DFT results

Within r²SCAN with semicore states, an O atom (bonded to 2 In, 1 Ga and 1 Zn at 2.04 to 2.19 Å) in amorphous InGaZnO4 quenched at 3 K/ps (melt-quench model no. 5, without defects) (remark: such values missed their lab check; a learned potential made the glass; the sign means little, as η is near 1) is found to have a C_Q (e²qQ/h) of ¹⁷O of -2.66 MHz.